gas-phase oxidative addition Ir(EtCp) + H2 → IrH2(EtCp)
functional: ωB97X-D3(BJ)
r(H···H) in the product, broken bond: 2.10 Å
Mayer bond order of the broken H–H bond in the product: 0.00
r_Ir–H (new bond, product geometry): 1.61 Å
Mayer bond order between the newly bonded Ir and H atoms in the product: 0.93
Hirshfeld charge at the Ir center of the product: 0.07 e

intermediate species in the vapor-phase oxidative addition Ni(CO)<sub>3</sub> + H<sub>2</sub> → NiH<sub>2</sub>(CO)<sub>3</sub>, on the singlet surface, new bonds made with the old ones still present
functional: ωB97X-V
breaking H–H bond length: 0.82 Å
Mayer bond order of the hydrogen–hydrogen bond that breaks during the reaction: 0.73
r(Ni–H) for the shorter of the bonds formed in the reaction: 1.70 Å
Ni-H Mayer index, shorter of the reaction's new bonds: 0.26
Ni-H distance, longer of the reaction's new bonds: 1.71 Å
MBO of the longer Ni–H bond formed by the reaction: 0.25